Ti10CdIn in C2/m, -1% uniaxial strain along [100] by optPBE-vdW => average volume per atom 17.9 A^3/atom